We ran HSE06 on FeRbCs2F6 (No. 87) ((101)-layered antiferromagnetic order) and found that its magnetic moment is 0.0 Bohr magnetons per atom. We ran r2SCAN on Ni5Co2Fe5 (No. 12) (applied [010]–[001] shear of +1.12%) and found that its magnetic moment is 1.8 Bohr magnetons per atom.